Computed values

We ran r2SCAN meta-GGA on hexagonal molybdenum disilicide (MoSi2) in P6_222 (C40 phase, under uniaxial tensile stress along [10-10]) (remark: this method missed its lab check; treated as a metal, though r2SCAN gives it a small gap) and found that its ideal tensile strength (first peak of the true stress) is 25.7 GPa and its ratio of the ideal strength to the Young's modulus is 0.064. When hexagonal silicon carbide (SiC) in P6_3mc (wurtzite-type, stretched along [10-10] with transverse and shear stresses relaxed to zero) is calculated with RPBE (remark: the same calculation in r2SCAN missed its lab check), the ideal tensile strength (first peak of the true stress) is 49.3 GPa. We ran DFT (PBEsol) on PdSi in Pnma (MnP-type structure, axes b < a < c, in tension along [001], other stresses relaxed) (remark: the same calculation in r2SCAN missed its lab check) and found that its ideal tensile strength (first peak of the true stress) is 11.6 GPa. We ran RPBE on an ordered alloy with La substituting for 1 of 16 Mo atoms in molybdenum (Mo) in Im-3m (neutral Mo15La supercell, space group Pm-3m, uniaxial tension along [100], transverse stresses relaxed) (remark: not checked against measurements; earlier instabilities weren't tested) and found that its ideal tensile strength (first peak of the true stress) is 20.1 GPa, its engineering tensile strain at the peak stress is 10 % and its change in the ideal tensile strength from the pure host's is -26.6 %. When the Σ5 (210)[001] symmetric tilt grain boundary in L12 Al3Sc (pulled along its normal at 0 K with the lateral lattice held, 56-site bicrystal 4.1 Å across at its narrowest with boundaries 13 Å apart, 450 eV cutoff) is calculated with DFT (PBEsol) (remark: not checked against measurements; usually a few % past an instability), the ideal tensile strength (the highest normal stress) is 12.9 GPa. We ran optB88-vdW on hexagonal tungsten disulphide (WS2) in P6_3/mmc (2H, uniaxial tensile stress along [2-1-10]) (remark: the same calculation in r2SCAN+rVV10 missed its lab check; the structure may change to another form before the highest stress) and found that its ideal tensile strength (first peak of the true stress) is 19.4 GPa. We ran r2SCAN meta-GGA on the fcc Cu Σ5(210)[001] symmetric tilt grain boundary with substitutional Mn (uniaxial tensile strain along the GB normal at 0 K with fixed transverse dimensions, one manganese atom per 0.14 nm² of GB, bicrystal of 30 sites, 3.6 Å wide at its narrowest, 12 Å between GBs) (remark: not checked against measurements; usually a few % past an instability) and found that its ideal tensile strength (the highest normal stress) is 18.2 GPa. When hexagonal rhenium (Re) in P6_3/mmc (tensile axis ∥ [10-10], all other σ_ij = 0) is calculated with r2SCAN meta-GGA (remark: this method missed its lab check; in r2SCAN the structure is unstable, or nearly so, even before it's strained; earlier instabilities weren't tested), the ideal tensile strength (first peak of the true stress) is 47.9 GPa and the ratio of the ideal strength to the Young's modulus is 0.100. We ran DFT (PBEsol) on Ni2Al3 in P-3m1 (D513 structure, in tension along [2-1-10], other stresses relaxed) (remark: the same calculation in r2SCAN missed its lab check; in r2SCAN an instability sets in before the peak) and found that its ideal tensile strength (first peak of the true stress) is 25.8 GPa. We ran RPBE on cubic barium fluoride (BaF2) in Fm-3m (CaF2 prototype, tensile axis ∥ [111], all other σ_ij = 0) (remark: the same calculation in r2SCAN missed its lab check) and found that its ideal tensile strength (first peak of the true stress) is 3.25 GPa. When an ordered alloy with As on 1 of 8 P sites in InP in F-43m (neutral In8P7As cell of symmetry F-43m, in tension along [111], other stresses relaxed) is calculated with r2SCAN meta-GGA (remark: not checked against measurements; earlier instabilities weren't tested), the ideal tensile strength (first peak of the true stress) is 12.2 GPa, the engineering tensile strain at the peak stress is 16.4 % and the change in the ideal tensile strength from the pure host's is -2.8 %. We ran r2SCAN meta-GGA on hexagonal zinc sulphide (ZnS) in P6_3mc (wurtzite-type, stretched along [2-1-10] with transverse and shear stresses relaxed to zero) (remark: this method missed its lab check) and found that its ideal tensile strength (first peak of the true stress) is 11.7 GPa and its ratio of the ideal strength to the Young's modulus is 0.122.